DFT-HSE06 run on rutile SnO2 (space group P4_2/mnm, tetragonal), indium-nitrogen pair (In(Sn)–N(O)), charge +3, spin 1/2, about C1 symmetry, nucleus: Sn with 6 O at 2.00 to 2.24 Å, 3.16 Å from the atom with the most spin finished: atomic spin population (Voronoi partitioning) = 0.011 electrons, local s-channel spin population (PAW-sphere projection) = 0.005 electrons, net p-electron spin within the atom's projector augmented-wave sphere = 0.007 electrons, Nd↑ − Nd↓ in the atom's PAW sphere = 0.005 electrons
LAK on r2SCAN geometries run on F-43m GaSb containing 2.7×10²⁰ cm⁻³ of Ge_Sb defects (1.56% of Sb sites), neutral dopants in a periodic supercell, lattice constants fixed at the undoped r2SCAN+rVV10 values, without SOC (remark: not checked against measurements) finished: folding-corrected band slope dE/dk at the Fermi surface relative to the undoped band's = 0.99, retained spectral weight (unfolded band, Fermi surface) = 99 %, site-projected band weight on Ge (Fermi surface) = 1.4 %, fraction of the band on the replaced host atom prior to doping, at the Fermi surface = 1.2 %
detailed balance with unit sticking on optB88-vdW//rev-vdW-DF2 run on CH3CHCH2 adsorbed on the Ir (100) facet (remark: the same calculation in rev-vdW-DF2 missed its lab check on binding energies) finished: log10 k_des(200 °C) in s⁻¹ = 0.5, log10 k_des(300 °C) in s⁻¹ = 3.4, log10 k_des(400 °C) in s⁻¹ = 5.4
DFT-HSE06 run on monoclinic HfO2 (space group P21/c), F on O's site next to Nb on Hf's site, in its lowest form at each charge (remark: not checked against measurements) finished: transition level ε(+/0) measured from the VBM = 4.08 eV, pressure coefficient of the (+1/0) transition level relative to the valence band maximum = 19 meV/GPa, rate of change with pressure of EC − ET for the (+1/0) level = -19 meV/GPa
HSE06 on r2SCAN geometries run on low-density a-InGaZnO4 model with ρ = 5.53 g·cm⁻³, O atom (bonded to 1 Ga and 3 Zn; 3.55 Å from the defect) at interstitial H (charge +1; as a hydroxyl; nearest metals Zn at 2.4 Å, Ga at 2.7 Å, Zn at 2.8 Å, Ga at 2.8 Å and Zn at 2.9 Å) (remark: such values missed their lab check; a learned potential made the glass; the sign means little, as η is near 1) finished: oxygen-17 quadrupolar coupling C_Q = 2.41 MHz
r2SCAN with half a core hole run on non-crystalline In–Ga–Zn oxide with [In]:[Ga]:[Zn] = 1:1:2, O atom (neighbours Zn at 1.90 Å (which has 4 O), Zn at 1.92 Å (4 O), Zn at 1.97 Å (4 O), Zn at 2.05 Å (4 O)), defect-free, melt-quenched sample 5, broadened by 1 eV, energy scale aligned to the experimental peak of ZnO (remark: not checked against measurements; a learned potential made the glass) finished: σ_peak (O K-edge absorption, 1st of 4 peaks) = 1.05 Mb, O K-edge absorption cross section at the 2nd of 4 peaks = 1.15 Mb, oxygen K-edge X-ray absorption cross section at peak 3 of 4 = 0.67 Mb, O K-edge absorption cross section at the 4th of 4 peaks = 0.57 Mb
r2SCAN+rVV10 run on P42/nmc tetragonal HfO2, Tb on 6.25% of cation sites, compensating O vacancies on 1.56% of O sites, zero pressure, one Hf30Tb2O63 SQS finished: density (ρ) = 10.450 g/cm3, effective polar phonon frequency ω_eff = 162 1/cm
r2SCAN+rVV10 run on α-cristobalite SiO2(101) with 4.9 single silanols per nm², band of the antisymmetric Si-C stretch of CH3 bonded to Si (mixed with the motion of the slab's own bonds; rock of CH3 bonded to Si; 2 modes per cell) at the reacting site before the step O-SiMe3* + AlMe3 → O-AlMe2* + SiMe4 (earlier: SiMe3(NMe2) binds at O-H and loses NMe2 as HNMe2), 1.6 nm² cell (remark: not checked against measurements; less sure, as it couples to atoms that were held) finished: IIR per cell (E ⊥ surface) = 0.4 km/mol
LAK on r2SCAN geometries run on am-In2O3, In atom (bonded to 5 O; to 6 O without the defect; 2.72 Å from the defect) at an O vacancy (charge +2; the missing O was bonded to 4 In; nearest metals In at 2.3 Å, In at 2.5 Å, In at 2.5 Å, In at 2.7 Å and In at 3.7 Å) (remark: such values missed their lab check, which had only other elements; a learned potential made the glass; the sign means little, as η is near 1) finished: ¹¹⁵In nuclear quadrupole coupling constant (C_Q) = -246 MHz
LAK on r2SCAN geometries run on amorphous In-Ga oxide (In:Ga = 2:1), Ga atom (bonded to 5 O at 1.91 to 2.03 Å), defect-free, quenched sample 4 (remark: such values missed their lab check; a learned potential made the glass) finished: quadrupole interaction constant C_Q of the ⁷¹Ga nucleus = 13.2 MHz
DFT-r2SCAN run on non-crystalline In–Ga–Zn oxide with [In]:[Ga]:[Zn] = 1:3:2, O atom (bonded to 2 In and 1 Ga; 2.82 Å from the defect) at an O vacancy holding one H (charge +1; as H on metal; the missing O was bonded to 2 In, 1 Ga and 1 Zn; nearest metals In at 2.0 Å, Zn at 2.1 Å, In at 2.4 Å, Ga at 3.0 Å and Ga at 3.3 Å) (remark: such values missed their lab check; a learned potential made the glass) finished: oxygen-17 quadrupolar coupling C_Q = 5.13 MHz, quadrupolar asymmetry parameter ηQ = 0.78
DFT-r2SCAN run on amorphous Ga-Zn-O with Ga:Zn = 1:1, Ga atom (bonded to 4 O; 3.75 Å from the defect) at an O vacancy holding one H (charge -1; as H on metal; the missing O was bonded to 2 Ga and 2 Zn; nearest metals Ga at 1.1 Å, Ga at 1.7 Å, Zn at 2.3 Å, Zn at 2.4 Å and Zn at 3.5 Å) (remark: not checked against measurements; a learned potential made the glass; metals trap two of the electrons; without the cell's charged background, about 0.2 eV higher per unit of positive charge; with the core hole its sign may differ) finished: initial-state Ga 1s core-level binding energy shift relative to the Ga average in the defect-free film = 0.32 eV, defect-induced initial-state shift in the Ga 1s binding energy of the same atom = -0.08 eV
DFT-r2SCAN run on zinc-blende GaAs, arsenic-copper pair (As(Ga)–Cu(Ga)), charge state 0 finished: Q_As (Bader, single atom at r = 4.1 Å from the defect centre) = -0.57 e, Q_As (Bader, single atom at r = 4.3 Å from the defect centre) = -0.46 e, avg. Bader charge (2 Ga sites, 5.3 Å from defect center) = 0.66 e, Q_Ga (Bader, single atom at r = 5.9 Å from the defect centre) = 0.66 e
PBEsol on rescaled r2SCAN geometries run on Ni3Al (space group Pm-3m, cubic), Br bound to the Ni vacancy, Br uptake from HBr with H2 evolution, at a site bordered by 8 Ni and 4 Al, counting the cost of creating the vacancy by moving one Ni to its elemental phase (remark: not checked against measurements; run without spin, though r2SCAN would give the crystal moments) finished: dissolution energy neglecting zero-point vibrations = 2.81 eV, heat of solution with the ZPE correction calculated in r2SCAN = 2.80 eV
PBEsol on HSE06 geometries run on amorphous SiO2 on amorphous InGaZnO4, O vacancy (charge +2; 3.2 Å into the amorphous SiO2 from the interface; nearest its centre are O at 2.5 Å, Si at 2.8 Å and O at 3.0 Å) in a stack (remark: atoms' shifts narrowly missed their lab check; one small model of the interface; includes a wider rearrangement of the stack; atoms move off their sites) finished: initial-state Si 2p XPS shift produced by the defect at a single atomic site 3.8 Å from its center = 0.90 eV, initial-state contribution to the defect-induced O 1s binding-energy shift ΔEB of an individual atom 3.8 Å from the defect center (algebraically lower of 2 distinct shifts at that distance) = 1.01 eV, initial-state O 1s core-level shift (CLS) in binding energy due to the defect for a single atom at 3.8 Å from its centre (higher in value of 2 inequivalent sites there) = 1.13 eV, initial-state Si 2p XPS shift produced by the defect at a single atomic site 3.9 Å from its center = 1.48 eV, initial-state O 1s XPS shift produced by the defect at a single atomic site 4.0 Å from its center = 0.55 eV
DD-r2SCAN run on 2H-AlN, molybdenum substitutional on aluminum (Mo(Al)), net magnetization 1 μB (q = +2), 2 μB (q = +1) (remark: such values missed their lab check) finished: emission FWHM at 0 K for electron capture in charge state +2 = 0.60 eV, emission linewidth at 0 K for hole capture by the +1 charge state = 0.58 eV
G0W0@ωB97X-D3(BJ)//ωB97X-D3(BJ) run on gaseous MoCp(CO)(NO), name: carbonyl(cyclopentadienyl)(nitrosyl)molybdenum (remark: not checked against measurements) finished: electron binding energy of occupied level 13, numbered downward from the highest with degenerate levels taken together = 18.1 eV, electron binding energy of occupied level 14, numbered downward from the highest with degenerate levels taken together = 18.5 eV, electron binding energy of occupied level 15, numbered downward from the highest with degenerate levels taken together = 20.7 eV, electron binding energy of occupied level 16, numbered downward from the highest with degenerate levels taken together = 23.1 eV, electron binding energy of occupied level 17, numbered downward from the highest with degenerate levels taken together = 27.4 eV, electron binding energy of occupied level 18, numbered downward from the highest with degenerate levels taken together = 33.6 eV
DFT-PBEsol run on Ru(0001) (clean), band of the skeletal bend at C bonded to O, Ru and W (mixed with the skeletal bend at C bonded to O and W; skeletal bend at W bonded to four C and four Ru; the higher in wavenumber of 2 such; one mode per cell) at the reacting site after the step W(CO)5* → W(CO)4* + CO* (earlier: W(CO)6 dissociates at its bond to CO), cell area 1.0 nm² (remark: such values missed their lab check in r2SCAN+rVV10; the product may have lower forms) finished: harm. freq. = 407 1/cm
DFT-r2SCAN run on Cu2Al3 (space group P-3m1), free-standing 0.78 nm thick (10-10) film, 7 atomic layers, both faces Al-terminated, 300 K, current along [1-210] (remark: not checked against measurements) finished: Sharvin conductance per unit width = 9.05 G₀/nm, ballistic conductance normalised to cross-sectional area = 0.899 ×10¹⁵ S/m², conductance per unit cross section relative to bulk in the ballistic limit = 1.64, fraction of bulk conductivity at the same constant scattering time = 1.44
G0W0@ωB97X-D3(BJ)//ωB97X-D3(BJ) run on gaseous GeMeI, name: iodo(methyl)germanium (remark: not checked against measurements) finished: electron binding energy of occupied level 6, numbered downward from the highest with degenerate levels taken together = 21.0 eV, electron binding energy of occupied level 7, numbered downward from the highest with degenerate levels taken together = 22.6 eV
PBE0-D3(BJ)/SMD//B3LYP-D4 with 12 explicit outer waters run on complex formation in water (C6H12NO4⁻ + [Ga(H2O)6]³⁺ ⇌ [Ga(C6H12NO4)(H2O)2]²⁺ + 4 H2O), ligand, in any protonation state: bicinate (remark: the same calculation in ωB97M-V/SMD missed its lab check; the method's mean absolute error on like measurements is 3.3 log units) finished: log10 of the complex formation constant at 25 °C = 14.1
LAK with a full core hole on r2SCAN geometries run on amorphous In-Zn oxide (In:Zn = 2:1), O atom (neighbours In at 2.06 Å (which has 5 O), In at 2.17 Å (6 O), In at 2.25 Å (6 O), In at 2.30 Å (5 O)), defect-free, quenched sample 7, 1 eV broadening, energy scale calibrated to ZnO's measured peak (remark: such values missed their lab check; a learned potential made the glass) finished: photon energy at which the O K-edge absorption cross section first reaches 0.25 Mb = 531.54 eV, O K-edge XAS intensity-weighted average energy (IWAE, 528–548 eV) = 538.49 eV, energy of the 1st of 4 peaks in the oxygen K-edge X-ray absorption spectrum = 533.4 eV, E_peak (O K-edge XAS, 2nd of 4 peaks) = 538.5 eV, E_peak (O K-edge absorption, peak 3 of 4) = 541.5 eV, location of the 4th of 4 maxima in the O K-edge absorption cross-section = 545.2 eV
HSE06 on r2SCAN geometries run on cubic SrTiO3 (Pm-3m) with F on 4.17% of the O sites (2.1×10²¹ cm⁻³), periodic array of neutral dopants, at the undoped r2SCAN lattice, no spin-orbit coupling (remark: not checked against measurements; forms that distort the whole host were lower) finished: Fermi level position with respect to the conduction band edge (EF − Ec) = 0.244 eV
HISS run on an O vacancy with added Cl near the interface of HfO2 on Si(001), 0.3 Å into the amorphous HfO2 from interface 1, the upper (001) face of Si against HfO2 (remark: one site in one model; shallow levels aren't counted; the defect moves or rebonds away from this site; includes a wider rearrangement of the stack) finished: charge state stable for all Fermi levels in the Si band gap = 1 e
DFT-r2SCAN run on BN (space group F-43m, cubic), manganese substitutional on boron (Mn(B)), N↑ − N↓ equivalent to 3 μB at q = +1 and 4 μB at q = 0, higher-lying local minimum at q = +1 (remark: this method missed its lab check) finished: transition level ε(+/0) measured from the VBM = 1.44 eV, transition level ε(+/0) measured down from the CBM = 3.55 eV
DFT-PBEsol run on Co (space group Fm-3m, cubic), atomic hydrogen adsorbed on the (111) surface, unreconstructed (332) vicinal with close-packed B steps (triangular microfacets) between 11.3 Å terraces, H adsorbed at the step, fcc hollow, bonded to 1 Co at the foot of the step and 2 Co of the terrace, 7.3 Å of step per adsorbate (remark: not checked against measurements; on a coarse k-mesh; may be a saddle) finished: energy above the most favorable binding site at the step = 0.19 eV
r2SCAN on HSE06 geometries run on α-Al2O3 (space group R-3c, rhombohedral), calcium-lanthanum pair (Ca(Al)–La(Al)), charge 0, spin 1/2, about C1 symmetry, nucleus: Ca with 6 O at 2.03 to 2.47 Å, part of the defect, 2.47 Å from the atom with the most spin finished: ⁴³Ca quadrupolar coupling constant CQ = -6.04 MHz, atomic spin population (Voronoi partitioning) = -0.004 electrons
rev-vdW-DF2 run on solid Fe(C6H6O)(CO)3 (C6H6O has SMILES C=c1ccoc1=C), molecular crystal, space group P2/c, 4 formula units per primitive cell finished: mean Fe-C bond length = 1.963 Å, shortest intermolecular O···H distance = 2.30 Å, intermolecular d_min(C···C) = 3.35 Å, shortest intermolecular C···H distance = 2.85 Å, shortest intermolecular Fe···O distance = 3.98 Å
ωB97X-D3(BJ) run on gaseous Zr(tBu)(OMe)3, name: (tert-butyl)trimethoxozirconium finished: Zr(center)–C(ligand) distance = 2.231 Å, Zr(center)–O(ligand) distance = 1.930 Å, θ(C–Zr–O) = 104 deg, angle O-Zr-O = 114 deg
DD-PBE0 on HSE06 geometries run on wurtzite ZnO (space group P6_3mc, hexagonal), copper-vacancy pair (Cu(Zn)–v(O)), charge 0, spin 1/2, about Cs symmetry, nucleus: O with 4 Zn at 1.97 to 2.01 Å, 3.12 Å from the atom with the most spin (remark: this charge is never the stable one; the sign means little, as η is near 1) finished: CQ(¹⁷O) = -0.81 MHz
DFT-PBEsol run on tetragonal P42/nmc HfO2 with N occupying 3.12% of anion sites and compensating V_O on 1.56% of O sites, in-plane lattice fixed to that of the (001)-oriented polar phase under -2% biaxial strain, own lowest-energy orientation, Hf32O61N2 supercell (remark: the same calculation in r2SCAN+rVV10 missed its lab check; the tetragonal cell is distorted, and is tetragonal only on average) finished: energy relative to the polar orthorhombic Pca2_1 film = 44.2 meV per formula unit
DFT-HSE06 run on an adatom of Cs on free-standing monolayer 2H-WSe2 (remark: such sites, shapes and spins missed their lab check) finished: N_↑ − N_↓ (q = +1) = 0.0 Bohr magnetons, dNN(Cs–Se), q = +1 = 3.70 Å, vertical height of Cs above the outermost atomic layer of the monolayer, charge state +1 = 3.16 Å, QB(Cs) at q = +1 = 0.92 e